DFT results

| compound | space group | case | functional | density of states within about 0.2 eV of the Fermi level [states/eV per atom] | mean Fermi velocity [10⁵ m/s] |
|---|---|---|---|---|---|
| Hf2WPd | No. 123 | +3% strain applied along the [110] axis | LDA+SOC | 0.715 | 3.739 |
| VCo2Zn | No. 123 | - | PBEsol | 1.239 | 1.630 |